First-principles data

According to r²SCAN+D3(BJ)-ATM, Ca2LaNbO6 [I4/m] has a conduction-band effective mass of 0.97 m0.

At the PBEsol+D3(BJ) level, CaAlSnH [P3m1] shows a conduction-band effective mass of 0.21 m0.